Computed values

Crystal; Space group; Method; High-frequency dielectric constant ε_∞ (r2SCAN)
barium hexatitanate (BaTi6O13); P-1; r2SCAN; 5.62
thallium metaphosphate (TlPO3); P-42_1c; r2SCAN; 3.30
Nb3TeI3Cl4; P3m1; r2SCAN; 7.14
Mg3Cd2Te5; R3m; r2SCAN; 5.85
LiKS2O7; P-1; r2SCAN; 2.31
Nd3WO9B; P6_3; r2SCAN; 4.15
Cs3Ca2F7; I4/mmm; r2SCAN; 2.25
ZnBa2Se3; Pnma; r2SCAN; 5.62
α-NaVO3; C2/c; r2SCAN; 3.17
Ag3HfF7; Cm; r2SCAN; 2.99
Bi2SeS2; R-3m; r2SCAN; 12.95
AlCaSr2O4F; Fmmm; r2SCAN; 3.21